{"compound": "aminated monoclinic-phase HfO₂(001) surface with 3.8 nm⁻² bridging NH₂ plus 3.8 nm⁻² bridging OH", "system": "band of the symmetric Hf-N stretch of NH bonded to two Hf and Mo (mixed with the antisymmetric Hf-O stretch of O bonded to two Hf and Mo; one mode per cell) at the reacting site after the step N-H* + MoO2Cl2 → N-MoO2Cl* + HCl, 1.1 nm² per periodic cell", "method": "DFT-PBEsol", "remark": "the product may have lower forms", "avg. bond length (stretching bonds) [angstrom]": 2.196}
{"compound": "β-Si₃N₄(0001) (NH₂: 6.0 nm⁻², NH: 6.0 nm⁻²)", "system": "band of the antisymmetric N-H stretch of weakly hydrogen-bonded NH2 bonded to Hf and Si (one mode per cell) at the reacting site before the step N-H* + N-HfCl3* → (N)2HfCl2* + HCl (earlier: HfCl4 binds at N-H and loses Cl as HCl), 1.5 nm² per periodic cell", "method": "DFT-PBEsol", "avg. bond length (stretching bonds) [angstrom]": 1.025}
{"compound": "low-cristobalite SiO₂(101) (single-silanol coverage: 4.9 nm⁻²)", "system": "band of the Si-O stretch of OH bonded to Ru and Si (one mode per cell) at the reacting site after the step O-Ru(C5H5)* + H2O → O-Ru(OH)* + CpH (earlier: RuCp2 binds at O-H and loses Cp as CpH), 1.6 nm² per periodic cell", "method": "DFT-PBEsol", "remark": "the product may have lower forms", "avg. bond length (stretching bonds) [angstrom]": 1.677}
{"compound": "H/Si(110) (H-capped everywhere but the reacting site)", "system": "band of the Si-H stretch of SiH bonded to Ge and two Si (one mode per cell) beside the reacting site before the step SiH3CH3(g) → SiH2CH3* + H* (at two bonded surface atoms (bare Ge and bare Ge)), 1.3 nm² per periodic cell", "method": "r2SCAN+rVV10", "avg. bond length (stretching bonds) [angstrom]": 1.497, "Cartesian interatomic force constant along the bond [eV/Å²]": 15.6}
{"compound": "Ru(0001) covered by a quarter monolayer of hcp-hollow O in a (2×2) structure", "system": "band of the symmetric W-F stretch of F bonded to Ru and W (one mode per cell) at the reacting site after the step WF6 → WF5* + F*, 1.0 nm² per periodic cell", "method": "DFT-PBEsol", "remark": "the product may have lower forms", "avg. bond length (stretching bonds) [angstrom]": 1.964}
{"compound": "hydroxylated α-Al₂O₃(0001) surface with 15.3 bridging OH groups per nm²", "system": "band of the Ru-C stretch of CH bonded to two C and Ru (mixed with the skeletal bend at CH bonded to two C and Ru; the higher in wavenumber of 2 such; one mode per cell) at the reacting site after the step Ru(chd)(CO)3 → Ru(chd)(CO)2* + CO (chd = 1,3-cyclohexadiene), 1.4 nm² per periodic cell", "method": "rev-vdW-DF2", "remark": "the product may have lower forms", "avg. bond length (stretching bonds) [angstrom]": 2.142}
{"compound": "4H-SiC(0001) slab with one OH adsorbed on every first-layer Si atom", "system": "band of the antisymmetric N-C stretch of CH3 bonded to N (mixed with the rock of CH3 bonded to N; 3 modes per cell) at the reacting site after the step O-H* + Hf(NMe2)4 → O-Hf(NMe2)3* + HNMe2, 1.0 nm² per periodic cell", "method": "r2SCAN+rVV10", "remark": "an idealized termination; the product may have lower forms", "avg. bond length (stretching bonds) [angstrom]": 1.452, "Cartesian interatomic force constant along the bond [eV/Å²]": 19.7, "share of the assigned vibration in the band [%]": 62}
{"compound": "amorphous InGaZnO4 with 6.9 OH per nm²", "system": "band of the O-H stretch of OH bonded to two Zn (one mode per cell) at the reacting site before the step O-H* + TiCl4 → O-TiCl3* + HCl, 1.2 nm² cell", "method": "DFT-PBEsol", "remark": "one small patch, and a learned potential made the glass", "avg. bond length (stretching bonds) [angstrom]": 0.976}
{"compound": "AlN(10-10), with one OH on each top Al and one H on each top N", "system": "band of the O-H stretch of weakly hydrogen-bonded OH bonded to Al (one mode per cell) at the reacting site after the step O-H* + MoO2Cl2 → O-MoO2Cl* + HCl, 0.9 nm² cell", "method": "rev-vdW-DF2", "remark": "the product may have lower forms", "avg. bond length (stretching bonds) [angstrom]": 0.975}
{"compound": "GaN(10-10) surface with each top-layer Ga capped by one NH₂ and each top-layer N by one H", "system": "band of the symmetric N-H stretch of weakly hydrogen-bonded NH2 bonded to Ga (4 modes per cell) at the reacting site before the step N-H* + HfCl4 → N-HfCl3* + HCl, 1.0 nm² per periodic cell", "method": "rev-vdW-DF2", "avg. bond length (stretching bonds) [angstrom]": 1.029}
{"compound": "bare (111)-oriented Al", "system": "band of the antisymmetric N-C stretch of CH3 bonded to N (mixed with the rock of CH3 bonded to N; the lower in wavenumber of 2 such; one mode per cell) at the reacting site after the step SiMe3* → SiMe2* + Me* (earlier: SiMe3(NMe2) dissociates at its bond to NMe2), 1.1 nm² per periodic cell", "method": "rev-vdW-DF2", "remark": "the product may have lower forms", "avg. bond length (stretching bonds) [angstrom]": 1.482}
{"compound": "bare (111)-oriented Cu", "system": "band of the symmetric Cu-O stretch of O bonded to three Cu (one mode per cell) at the reacting site after the step MoO2Cl2 → MoOCl2* + O*, 0.9 nm² per periodic cell", "method": "rev-vdW-DF2", "remark": "the product may have lower forms", "avg. bond length (stretching bonds) [angstrom]": 1.885}
{"compound": "bare Ir(111)", "system": "band of the symmetric Ru-C stretch of CH bonded to two C and Ru (one mode per cell) at the reacting site after the step RuCp2 → Ru(C5H5)* + C5H5*, 1.0 nm² cell", "method": "r2SCAN+rVV10", "remark": "the product may have lower forms", "avg. bond length (stretching bonds) [angstrom]": 2.235, "Cartesian interatomic force constant along the bond [eV/Å²]": 4.1}